Calculated properties

compound  symmetry  case  method  remark  result
(001)-oriented Mg2YPd surface  Cmcm  4.1 Å thick film  HSE06  doubtful: it includes the strain energy of another functional's geometry  surface energy γ 1.03 J/m2
(110)-oriented VMo surface  Pm-3m  12.9 Å thick film  PBEsol  -  surface energy γ 2.98 J/m2
(100)-oriented AuAg8 surface  I4/mmm  4.3 Å thick film  r2SCAN  -  electron work function 4.16 eV
(10-10)-oriented Sc4Pd2AuGa surface  R-3m  4.0 Å thick film  r2SCAN+SOC  -  electron work function 3.29 eV
Pt4Ag  R-3m  (0001) surface, 11.6 Å film  r2SCAN+SOC  -  electronic DOS in a window of about ±0.2 eV centered on the Fermi energy 1.435 states/eV per atom
Pt2NiPdAu2Ga2  P4mm  -  HSE12s  -  calculated E_gap 0.00 eV
(010)-oriented Ba2SiO2S2 surface  P2_1/m  15.1 Å thick film  HSE12s  -  calculated E_gap 4.42 eV
inverse Heusler Fe2CoSi  F-43m  Rh substituting for Co, 1 in 8  PBEsol  -  lattice parameter a 5.559 Å; mean dopant-site bond length (CN = 8) 2.462 Å; change in average atomic volume 1.397 %
(010)-oriented LaCuO3 surface  Pbcm  12.6 Å thick film  WC  -  valence band maximum below the vacuum level 4.58 eV
HfNbPt2Ge2  Pmn2_1  -  r2SCAN  -  theoretical density 13.66 g/cm^3; average nearest-neighbour interatomic distance 2.564 Å; lattice parameter a 3.948 Å; b-axis lattice constant 6.541 Å; lattice parameter c 7.595 Å; mean nearest-neighbour (NN) distance of hafnium for a coordination number of 15 3.052 Å
ordered VCl1.5Br1.5  P-62m  -  r2SCAN+rVV10  -  electronic DOS in a window of about ±0.4 eV centered on the Fermi energy 0.500 states/eV per atom; spin polarization near E_F 99.98 %; maximum site-projected spin moment 1.938 Bohr magnetons
Rh8Cu  I4/mmm  (110) surface, 11.3 Å film  HSEsol  doubtful: it includes the strain energy of another functional's geometry  surface energy γ 2.73 J/m2
Zr2Sn  -  (100) film, thickness of about 8 Å, with substitution of the outermost Sn by Ge  HSE06  -  electronic DOS in a window of about ±0.2 eV centered on the Fermi energy 0.908 states/eV per atom
ordered Y3Sc0.5In0.5N4  P2/m  -  LDA  doubtful: it includes the strain energy of another functional's geometry  formation energy from the elements -2.06 eV atom⁻¹
(10-10)-oriented TiNb2Mo4Al surface  R-3m  6.5 Å thick film  PBEsol  -  electronic DOS in a window of about ±0.2 eV centered on the Fermi energy 1.161 states/eV per atom
(010)-oriented YScMn2CSi2 surface  Cm  7.4 Å thick film  r2SCAN+rVV10  -  electronic DOS in a window of about ±0.2 eV centered on the Fermi energy 0.555 states/eV per atom; spin polarization near E_F -7.83 %; maximum site-projected spin moment 2.890 Bohr magnetons
(100)-oriented CaNi2Ga2 surface  P4/nmm  6.2 Å thick film  r2SCAN  -  average nearest-neighbour interatomic distance 2.458 Å; slab thickness between the outermost nuclei 4.335 Å; separation of the closest pair of atoms 2.269 Å
TiNbN2  P2/m  V_Nb^0 (site 1 of 2), 24 atoms/cell  vdW-DF-C09  -  electronic DOS in a window of about ±0.4 eV centered on the Fermi energy 0.374 states/eV per atom
(10-10)-oriented Ba2Pt4InSn surface  P-3m1  8.0 Å thick film  SevenNet-0 (machine-learned potential)  -  surface energy γ 0.92 J/m2
TaWS4  Pmmn  -  rVV10  -  electronic DOS in a window of about ±0.4 eV centered on the Fermi energy 0.468 states/eV per atom
Ca2Ti2SnO8  C2/m  -  PBEsol  -  calculated minimum vertical band gap 3.222 eV
ordered Sc0.375In0.375Ga0.25N  Cm  V_In^0 (site 2 of 3), 48-atom simulation cell, with respect to the elemental phases  r2SCAN  -  formation energy E_f 4.79 eV
(001)-oriented Pd2Ge3 surface  Pnma  12.6 Å thick film  optB88-vdW  doubtful: it includes the strain energy of another functional's geometry  surface energy γ 1.24 J/m2
InGaP2  P1  Si substituting for Ga (site 2 of 2), 1 in 8  HSE06  doubtful: it includes the strain energy of another functional's geometry  substitution energy E_sub 1.83 eV